DFT results

HSE06 on r²SCAN+rVV10 geometries run on a free-standing (011) film of 8 cation layers cut from polar orthorhombic (Pca21) Hf0.5Zr0.5O2, polar axis c, Hf and Zr in alternate planes, in-plane lattice relaxed, with areas as cut, with 1 × (OH⁻ added on the positive face and H⁺ added on the negative face) per 37 Å² cell (remark: not checked against measurements; sensitive to the arrangement of H) finished: ΔE_vac (P+ surface minus P− surface) = 1.16 eV
LDA on r²SCAN+rVV10 geometries run on substrate-free ZrO₂ film with a thickness of 6 cation layers, cut parallel to the (001) plane of the polar Pca21 crystal, c-axis polarization, per 27 Å² cell: 1 extra Cl⁻ on the positive side, 1 extra H⁺ on the negative side (remark: not checked against measurements; sensitive to the arrangement of H) finished: ΔE_vac (P+ surface minus P− surface) = 0.27 eV
r²SCAN+rVV10 run on substrate-free HfO₂ film with a thickness of 8 cation layers, cut parallel to the (011) plane of the polar Pca21 crystal, polarization axis c, -3% applied biaxial strain, 1 OH⁻ bound to the positively poled surface and as many H⁺ to the negatively poled one per 35 Å² cell (remark: not checked against measurements; it may have no barrier to the lower form; sensitive to the arrangement of H; only metastable) finished: ΔE_vac (P+ surface minus P− surface) = 0.67 eV, ionization energy shift with respect to the bare film (referenced to the bulk band edge, average of both faces) = -0.51 eV